Formula, Symmetry, Theory, Calculated energy gap [eV]
Sr3PbH2 (strontium lead hydride), #63, DFT-HSE06, 0.50